Calculated properties

Calculations on an Al_Hf + V_O complex at the (010)-plane 180° domain wall in Pca2₁ orthorhombic Hf0.5Zr0.5O2 (tetragonal pattern maintained, in-register polar layers, cation planes alternating along the c axis, defect charge +1, sites (0, 0, 0) and (0.25, -0.25, -0.25) in nonpolar parent coordinates, O site with CN = 3, DW area per defect 53 Å², DW motion keeping each O in its cation tetrahedron) with LDA on r2SCAN+rVV10 geometries (remark: not checked against measurements) yield a pristine-wall migration barrier for the same area of wall of 0.080 eV.

Calculations on an La_Hf + V_O complex at the (010)-plane 180° domain wall in Pca2₁ orthorhombic Hf0.5Zr0.5O2 (X2^- mode changes sign across the DW, polar layers unshifted (locally Pbca), [001] layered cation ordering, q = +1, pair at (0, 0, 0) and (0.25, -0.25, 0.25) in the nonpolar reference cell, O_3c site, 1 pair/53 Å² of DW, DW motion by O shifts across the cation plane) with r2SCAN on r2SCAN+rVV10 geometries (remark: not checked against measurements) yield a pristine-wall migration barrier for the same area of wall of 0.774 eV.

Calculations on an La_Hf + V_O complex at the (100)-plane 180° domain wall in Pca2₁ orthorhombic HfO2 (tetragonal mode preserved across the wall, polar layers in registry, charge state +1, defect pair at (0.5, 0, 0.5) and (0.25, -0.25, 0.75) in the nonpolar parent cell, 3-fold coordinated O site, one pair per 51 Å² of wall, wall motion with O remaining inside its cation tetrahedron) with PBEsol on r2SCAN+rVV10 geometries (remark: not checked against measurements; depends on the cell's width) yield a pristine-wall migration barrier for the same area of wall of 0.321 eV.

With HSE06 on r2SCAN+rVV10 geometries, we obtain for Hf_Al substitutional defect at the 180° DW on (21-30) in wz-AlN (IDB*, 1 kink/2½ cells, kinks shift with the DW step, ε_biaxial = +4% ⊥ polar axis, q = +1, 1 defect/83 Å² of DW) (remark: not checked against measurements) a pristine-wall migration barrier for the same area of wall of 0.654 eV.

With LDA on r2SCAN+rVV10 geometries, we obtain for an Al_Hf + V_O complex at the (100)-plane 180° domain wall in Pca2₁ orthorhombic HfO2 (tetragonal mode preserved across the wall, polar layers in registry, charge state +1, defect pair at (0, 0, 0) and (0.25, -0.25, 0.25) in the nonpolar parent cell, 3-fold coordinated O site, one pair per 51 Å² of wall, wall motion with O remaining inside its cation tetrahedron) (remark: not checked against measurements; depends on the cell's width) a pristine-wall migration barrier for the same area of wall of 0.316 eV.

With HSE06 on r2SCAN+rVV10 geometries, we obtain for polar orthorhombic Pca2₁ HfO2 with an O vacancy at the 180° domain wall on (100) (defect of charge +2 at the 4-coordinated O site (0.25, 0.25, 0.25) in paraelectric parent coordinates, one per 51 Å² of wall, tetragonal pattern unreversed, polar layers unshifted, oxygen staying within its cation tetrahedron as the wall advances) (remark: not checked against measurements; depends on the cell's width) a pristine-wall migration barrier for the same area of wall of 0.337 eV.

Calculations on an Y_Hf + V_O complex at the (100)-plane 180° domain wall in Pca2₁ orthorhombic HfO2 (tetragonal mode preserved across the wall, polar layers in registry, charge state +1, defect pair at (0, 0, 0) and (0.25, -0.25, 0.25) in the nonpolar parent cell, 3-fold coordinated O site, one pair per 51 Å² of wall, wall motion with O remaining inside its cation tetrahedron) with r2SCAN on r2SCAN+rVV10 geometries (remark: not checked against measurements; depends on the cell's width) yield a pristine-wall migration barrier for the same area of wall of 0.321 eV.

Calculations on a proton bound to O at the 180° domain wall on (100) in tetragonal PbTiO3 (coherently strained on SrTiO3, defect in the +1 charge state at (0, 0.5, 0.5) of the non-polar reference cell, areal defect density on the wall 1/65 Å⁻², flat-wall migration) with r2SCAN+rVV10 (remark: not checked against measurements) yield a pristine-wall migration barrier for the same area of wall of 0.317 eV.

With LDA on r2SCAN+rVV10 geometries, we obtain for W-doped 180° (010) domain wall (W on the Hf site) in the polar orthorhombic Pca2_1 phase of Hf0.5Zr0.5O2 (tetragonal pattern unchanged across the wall, polar layers unshifted, cations ordered in alternating planes ⊥ c, charge q = +2, defect position (0, 0, 0) in nonpolar parent-cell coordinates, wall area 53 Å²/defect, non-crossing wall motion (each O stays in its own cation tetrahedron)) (remark: not checked against measurements) a pristine-wall migration barrier for the same area of wall of 0.080 eV.

Calculations on Ta in place of Hf at the 180° domain wall on (010) in polar orthorhombic (Pca21) Hf0.5Zr0.5O2 (with the tetragonal pattern kept and the polar layers in register, cations ordered in planes that alternate along c, charge +1, defect at (0, 0, 0) of the non-polar parent's cell, one defect per 53 Å² of wall, wall moving with oxygen staying in its cation tetrahedron) with r2SCAN+rVV10 (remark: not checked against measurements) yield a pristine-wall migration barrier for the same area of wall of 0.141 eV.

With r2SCAN+rVV10, we obtain for B_Al substitutional defect at the 180° DW on (10-10) in wz-AlN (+4% in-plane (0001) biaxial strain, zigzag inversion domain wall IDB*, charge 0, wall coverage of one defect per 94 Å², sideways motion with the wall held flat) (remark: not checked against measurements) a pristine-wall migration barrier for the same area of wall of 2.007 eV.

With HSE06 on r2SCAN+rVV10 geometries, we obtain for Y-doped 180° (110) domain wall (Y on the Hf site) in the polar orthorhombic Pca2_1 phase of Hf0.5Zr0.5O2 (with the tetragonal pattern reversed and the polar layers in register, cations ordered in planes that alternate along c, charge -1, defect at (0.5, 0.5, 0) of the non-polar parent's cell, one defect per 74 Å² of wall, wall moving with oxygen crossing the cation plane) (remark: not checked against measurements; depends on the cell's width) a pristine-wall migration barrier for the same area of wall of 0.283 eV.